Computed values

At the r²SCAN level, tetragonal Gd1 In6 La1 in P4/mmm shows a quadrupole coupling size (Gd) of 71.4 MHz and a highest NQR line (Gd) of 35.8 MHz.
At the r2SCAN+rVV10 level, orthorhombic Am1 Cu1 Se3 Tl1 in Cmcm shows a formation energy of -0.95 eV per atom.
At the r²SCAN level, tetragonal Pt9 Ta2 Zn1 in P4/mmm shows a states at the Fermi level of 0.091 per eV per atom.
At the r²SCAN level, Ca13Ga14 in C2/m shows a states at the Fermi level per eV per atom of its element (Ca 3d) of 0.33, a states at the Fermi level per eV per atom of its element (Ga 4s) of 0.020 and a states at the Fermi level per eV per atom of its element (Ga 4p) of 0.40.
At the r2SCAN+U shifted to the HSE06 gap level, orthorhombic Cu2 Mn1 O7 Sr2 Y1 in Ima2 shows a refractive index at 589 nm (along a) of 2.30, a refractive index at 589 nm (along b) of 2.84 and a refractive index at 589 nm (along c) of 2.93.
According to r²SCAN, Sr3NpO6 in R-3 has a volume of 17.3 Å³ per atom.
According to r2SCAN+rVV10 shifted to the HSE06 gap, monoclinic C5H8NO4Tl in P21 has an onset of direct absorption at 1 per μm of 5.18 eV, a theoretical onset above band gap of 0.50 eV, an onset of direct absorption at 10 per μm of 5.44 eV, a direct absorption at 589 nm of 0.00 per μm and an efficiency of an ideal solar cell 0.5 μm thick by direct absorption of 0.0 %.
According to r²SCAN, tetragonal Eu4 F1 Na5 O16 Si4 in I-4 has a volume of 12.6 Å³ per atom.